DFT results

Compound & Case & Functional & Remark & Result \\
\hline
bare tungsten(110) & tricarbonyl(trimethylenemethane)ruthenium adsorbed on a full inhibitor layer of aniline (bound by aniline → C6H6N* + ½ H2; 2.7 per nm²), surface cell area 1.48 nm² & r2SCAN+rVV10 & - & shortest distance from the molecule's H to an inhibitor's H 2.13 Å; height of the precursor's Ru above the undisturbed layer's top heavy atom 1.4 Å; net Bader charge of the adsorbed molecule -0.03 e \\
amorphous HfO₂ with 6.7 OH/nm² & reaction Hf(NMe2)4 → HfC8H24N4(H)* (in which the surface's O-H bond parts, with what it took from the surface in brackets; Hf(NMe2)4 = tetrakis(dimethylamido)hafnium) at a full inhibitor layer of butanoic acid (bound by nPrCOOH + OH* → C4H7O2* + H2O; 5.0 per nm²), less one molecule per cell,, A = 1.19 nm², P = 10 Pa & transition-state theory on HSE06-D3(BJ)//r2SCAN+rVV10 & not checked against measurements; a product has no bond to the surface, and might desorb; one patch of a glass that a learned potential made; the product can fall back, so it assumes a further step that takes 1 s; with estimated vibrations & log10 of the net rate per site in s⁻¹, ignoring competing reactions (150 °C) -23.7; log10 of the net rate per site in s⁻¹, ignoring competing reactions (250 °C) -23.2; log10 of the net rate per site in s⁻¹, ignoring competing reactions (350 °C) -22.8 \\
α-cristobalite SiO2(101) with 4.9 OCH3 per nm² & reaction HfCl4 → HfCl3* + Cl* (opening one of the surface's Si-O bonds), 1.63 nm² cell & HSE06-D3(BJ)//r2SCAN+rVV10 & r2SCAN+rVV10 missed its lab check on barriers; a higher saddle may lie on the way & activation barrier (from the adsorbed state) 1.78 eV; transition-state energy (relative to the separated reactants) 0.73 eV \\
bare TiN(100) surface & reaction Ru(tmm)(CO)3 → Ru(tmm)(CO)2* + CO* (Ru(tmm)(CO)3 = tricarbonyl(trimethylenemethane)ruthenium) at a full inhibitor layer of isopropanol (bound by iPrOH → C3H7O* + ½ H2; 5.0 per nm²), A = 1.78 nm², P = 10 Pa & transition-state theory on r2SCAN+rVV10 & not checked against measurements; the product can fall back, so it assumes a further step that takes 1 s; with estimated vibrations & log10 of the net rate per site in s⁻¹, ignoring competing reactions (150 °C) -25.2; log10 of the net rate per site in s⁻¹, ignoring competing reactions (250 °C) -21.0; log10 of the net rate per site in s⁻¹, ignoring competing reactions (350 °C) -19.3 \\
bare Cu(111) & tris(dimethylamino)silane adsorbed on a full inhibitor layer of butanethiol (bound by BuSH → C4H9S* + ½ H2; 6.1 per nm²), 1.48 nm² cell & rev-vdW-DF2//r2SCAN+rVV10 & not checked against measurements & molecular adsorption energy (negative if bound) -0.40 eV \\